[DFT (r2SCAN)] amorphous InGaZnO4 (cooled at 3 K/ps), Zn atom (bonded to 5 O at 1.95 to 2.28 Å), defect-free, quenched sample 8 (remark: such values missed their lab check; a learned potential made the glass; the sign means little, as η is near 1): C_Q(⁶⁷Zn) = -14.1 MHz, quadrupole asymmetry parameter η = 0.90